compound, system, method, remark, result
Si(111) whose top-layer Si atoms each carry one Cl, "etch step (*Si)2SiCl2 → the surface without it + SiCl2(g) (SiCl2 leaving; once the site has reacted with 1 HCl), surface unit cell of 1.15 nm²", rev-vdW-DF2//r²SCAN+rVV10, r2SCAN+rVV10 missed its lab check on desorption; includes the strain of a crowded layer, reaction energy (to the separated products) 1.68 eV; desorption energy of the gaseous product 0.38 eV
the reaction SiBr2I* → SiBr2* + I* on Si-terminated TiSi(210) (axes b < c < a), -, RPBE//rev-vdW-DF2, not checked against measurements, reaction energy (each species adsorbed separately) 0.02 eV
reaction SiN(C(CH3)(NCH3))(CH3)* → Me-amd* + Si* on Si-terminated MnP-type RhSi(011) (axes b < a < c), "Me-amd: N,N'-dimethylacetamidinate", RPBE//rev-vdW-DF2, not checked against measurements, reaction energy (each species adsorbed separately) 0.19 eV
decomposition step of surface-bound cyclic CH2CH2CH2CH2CH to cyclic CH2CH2CH2CHCH plus adsorbed H on Ir(111), -, RPBE//rev-vdW-DF2, not checked against measurements, reaction energy (each species adsorbed separately) -0.30 eV
AlF2_ad → AlF_ad + F_ad on Al-terminated γ-TiAl (110), -, RPBE//rev-vdW-DF2, this method puts whole depositions too far uphill, reaction energy (each species adsorbed separately) 0.46 eV
otherwise clean Si0.75Ge0.25(001) 2×1 surface, "reaction H* + H* → H2(g) (recombinative desorption) at the two atoms of one dimer (Si-H and Si-H), surface cell area 2.41 nm²", rev-vdW-DF2//r²SCAN+rVV10, not checked against measurements; one random arrangement of the alloy, "reaction energy (to the separated products) 1.75 eV; reaction energy (to the adsorbed products, before desorption) 1.69 eV; desorption energy of the gaseous product 0.06 eV"
surface reaction IrF6* + AlH2* ⟶ IrF5* + AlH2F* on the Al/Ir-terminated IrAl(110) slab, -, rev-vdW-DF2, this method puts whole depositions too far uphill; the surface itself rearranges; a bond is so stretched that an adsorbate may be little more than its pieces, reaction energy (each species adsorbed separately) -3.48 eV
N2H4(ads) → NH2NH(ads) + H(ads) on Mo(110) at a PhEt precoverage of 1.1 nm⁻², "1.75 nm² cell, PhEt: ethylbenzene", RPBE//rev-vdW-DF2, not checked against measurements, reaction energy (each species adsorbed separately) -1.17 eV
"splitting of adsorbed BH2N(C(CH3)(NCH3))(CH3) into surface-bound BH2 and N,N'-dimethylacetamidinate fragments on the (10-11) face of ruthenium", "Me-amd: N,N'-dimethylacetamidinate", RPBE//rev-vdW-DF2, not checked against measurements, reaction energy (each species adsorbed separately) -0.07 eV
conversion of adsorbed Ti(NH)I4 to adsorbed Ti(HI)NI3 on the N/Ti-terminated TiN(100) surface, -, r²SCAN+rVV10//rev-vdW-DF2, this method puts whole depositions too far uphill, reaction energy (each species adsorbed separately) 1.35 eV
the reaction Ta(CH3)3Cl2* + AlI2* → Ta(CH3)3Cl* + AlClI2* on Al-terminated Al3Ta(110), -, RPBE//rev-vdW-DF2, "this method puts whole depositions too far uphill; an adsorbed state has a lower form, perhaps behind a barrier", reaction energy (each species adsorbed separately) -1.33 eV
clean (111) facet of Cu, "reaction Ru(tmm)(CO)3 → Ru(tmm)(CO)2* + CO* (Ru(tmm)(CO)3 = tricarbonyl(trimethylenemethane)ruthenium) at a full inhibitor layer of butanethiol (bound by BuSH → C4H9S* + ½ H2; 6.1 per nm²), less one molecule per cell,, 1.48 nm² surface unit cell", r²SCAN+rVV10, "not checked against measurements; the inhibitors move aside, over an unknown barrier", reaction energy (from the separated reactants to the adsorbed products) 1.97 eV
"otherwise clean Si(001)-2×1, with one Ge atom in the nearest like top site that isn't bonded to the site", "reaction H* + H* → H2(g) (recombinative desorption) at the two atoms of one dimer (Si-H and Si-H), 2.36 nm² cell", HSE06-D3(BJ)//r²SCAN+rVV10, not checked against measurements, "reaction energy (to the separated products) 2.02 eV; reaction energy (to the adsorbed products, before desorption) 1.92 eV; desorption energy of the gaseous product 0.10 eV"
reaction Ni(CH3NC(CH3)NCH2)* → Ni* + CH3NC(CH3)NCH2* on Ni-terminated δ-Ni2Si(100) (axes b < a < c), -, rev-vdW-DF2, this method puts whole depositions too far uphill, reaction energy (each species adsorbed separately) 0.02 eV
"CH3CCHC(CH2)O* dissociation into CH3CCHCCH2* + O* on ScSi(010) (Sc/Si termination, c < a < b setting)", -, r²SCAN+rVV10//rev-vdW-DF2, not checked against measurements; the program warned about an electronic state, reaction energy (each species adsorbed separately) -0.43 eV
CH3CN* dissociation to CH2CN* + H* on the CoSi(100) surface exposing both Co and Si, -, rev-vdW-DF2, not checked against measurements, reaction energy (each species adsorbed separately) 0.49 eV
a-HfO2 (6.7 OH/nm²), "reaction O-[C5H13O2Si]* + MoO2Cl2 → O-MoOCl2(O[C5H13O2Si])* at a full inhibitor layer of trimethoxy(propyl)silane (bound by Si(nPr)(OMe)3 + H* → SiC5H13O2* + CH4O; 2.5 per nm²), 1.19 nm² surface unit cell", optB88-vdW//r²SCAN+rVV10, not checked against measurements; one patch of a glass that a learned potential made, reaction energy (from the separated reactants to the adsorbed products) -0.31 eV
"Ge(100)-(2×1) with one OH and one H per dimer, all OH on the same side of the dimer row", "reaction O-H* + SiH3(NiPr2) → O-SiH3* + HNiPr2 (first ligand exchange), surface cell area 1.28 nm²", rev-vdW-DF2//r²SCAN+rVV10, not checked against measurements; the by-product is still bonded, "reaction energy (from the separated reactants to the adsorbed products, before desorption) -0.50 eV"
clean (110) facet of W, "reaction HfCl4 → HfCl3* + Cl* at a full inhibitor layer of p-toluidine (bound by toluidine → C7H8N* + ½ H2; 2.0 per nm²), 1.48 nm² surface unit cell", optB88-vdW//r²SCAN+rVV10, not checked against measurements, reaction energy (from the separated reactants to the adsorbed products) -0.63 eV
"fluorinated β-Ga2O3(010), with 11.6 F per nm²", "ligand transfer F* + AlCl(CH3)2 → Cl* + AlF(CH3)2, which hands Cl to a top Ga atom (originally bonded to 3 F and 2 O; already with 2 Cl in place of as many F), 1.37 nm² cell", rev-vdW-DF2//r²SCAN+rVV10, "not checked against measurements; other bonds change too; the ligand ends on another atom; the surface is metastable, as it has a lower form", reaction energy (from the separated reactants to the separated products) -0.58 eV; desorption energy of the gaseous product 0.89 eV
a-Si3N4 with 4.3 NH2/nm² and 4.3 NH/nm², "reaction [C4H7O2]* + Ru(tmm)(CO)3 → [C4H7O2]Ru(tmm)(CO)2* + CO (Ru(tmm)(CO)3 = tricarbonyl(trimethylenemethane)ruthenium) at a full inhibitor layer of butanoic acid (bound by nPrCOOH + NH2* → C4H7O2* + NH3; 4.3 per nm²), less one molecule per cell,, 1.16 nm² surface unit cell", r²SCAN+rVV10, not checked against measurements; its edge-sharing tetrahedra may be unusually reactive; one patch of a glass that a learned potential made; the slab has a lower form, reaction energy (from the separated reactants to the adsorbed products) 1.27 eV; reaction energy (from the separated reactants to the separated products) 1.34 eV
amorphous-phase MgAl2O4, "reaction Al-O + H2O → Al-OH + H-O of one molecule with one Al-O bond, single site chosen for a low-energy product: bond length 1.75 Å, Al under attack bound to 4 O, departing O bound to 2 Al and 1 Mg with angles of 96° and 132° to that bond", PBE0-D3(BJ) on r²SCAN+rVV10 geometries, the same calculation in r2SCAN+rVV10 missed its lab check on reaction energies; a learned potential made the glass; other bonds change too; the search is unsure in glasses with a metal; the molecule falls apart with no barrier; the attacked bond doesn't fully break; includes a lasting rearrangement of the glass, "reaction energy (from the free gas and the empty glass, negative if favourable) -1.25 eV"
the reaction CH3NCH2* → CH3NCH* + H* on Co(0001), -, r²SCAN+rVV10//rev-vdW-DF2, not checked against measurements, reaction energy (each species adsorbed separately) -0.30 eV
(0001)-oriented wurtzite ZnO with a hydroxyl-terminated surface carrying 5.6 bridged OH groups/nm², "reaction O-H* + RuO4 → O-RuO3(OH)*, 1.08 nm² surface unit cell", rev-vdW-DF2//r²SCAN+rVV10, not checked against measurements; other bonds change too; the polar slab has an unscreened field, "reaction energy (from the separated reactants to the adsorbed products, with the surface annealed) -0.82 eV"
elementary step W(OH)F4* + * → WOF4* + H* on tetragonal WSi2(112) with Si termination, -, RPBE//rev-vdW-DF2, this method puts whole depositions too far uphill, reaction energy (each species adsorbed separately) -0.45 eV
reaction acac* → CH3C(O)CC(CH3)O* + H* on Al/Ni-terminated NiAl(110), acac: acetylacetonate, r²SCAN+rVV10//rev-vdW-DF2, not checked against measurements, reaction energy (each species adsorbed separately) -0.19 eV
a-SiO2 (4.1 OH/nm²), "reaction Ru(chd)(CO)3 → Ru(chd)(CO)2* + CO (Ru(chd)(CO)3 = tricarbonyl(1,3-cyclohexadiene)ruthenium) at a full inhibitor layer of trimethoxy(propyl)silane (bound by Si(nPr)(OMe)3 + H* → SiC5H13O2* + CH4O; 2.8 per nm²), less one molecule per cell,, 1.45 nm² surface unit cell", r²SCAN+rVV10, not checked against measurements; one patch of a glass that a learned potential made; the slab has a lower form, reaction energy (from the separated reactants to the adsorbed products) 0.84 eV
otherwise hydrogen-covered (000-1) face of 4H-SiC with bilayer steps, "reaction SiH2(g) → SiH2* (addition to dangling bonds; the Si atom bridges the two sites) at an atom of a step's edge and a top atom bonded to it (bare Si and bare C), surface cell area 2.62 nm²", RPBE//r²SCAN+rVV10, not checked against measurements; a structure isn't fully relaxed, reaction energy (from the separated reactants to the product) -2.73 eV
CH3CCH3(a) → CH3CCH2(a) + H(a) on the Al-terminated (110) face of Al3Ti, -, RPBE//rev-vdW-DF2, not checked against measurements, reaction energy (each species adsorbed separately) 0.43 eV
elementary step *SiH2OC(CH3)(CHC(CH3)(O)) → *acac + *SiH2 over NiSi2(111) (Si-terminated), acac: acetylacetonate, rev-vdW-DF2, not checked against measurements, reaction energy (each species adsorbed separately) 0.63 eV
non-crystalline SiC hydrogenated to 42 at.% H (cell formula Si40C44H60), "reaction Si-H + H2 → Si-H + H2 of one molecule with one Si-H bond, one representative bond, length 1.5 Å, reacting Si center with 1 H and 3 C neighbors, departing H with 1 Si", r²SCAN+rVV10, "this method missed its lab check on reaction energies; the glass is a bond-switching model; an exchange, so it measures only a rearrangement of the glass", "reaction energy (from the free gas and the empty glass, with the by-product removed to the gas, negative if favourable) 0.00 eV"
Si44O66 model of amorphous SiOₓ with x = 1.5, "reaction Si-Si + NH3 → Si-NH2 + H-Si of one molecule with one Si-Si bond, 3-bond average, typical sites", r²SCAN on r²SCAN+rVV10 geometries, the same calculation in r2SCAN+rVV10 missed its lab check on reaction energies; the glass is a bond-switching model; many such bonds gave no path, "reaction energy (from the free gas and the empty glass, negative if favourable) 0.68 eV"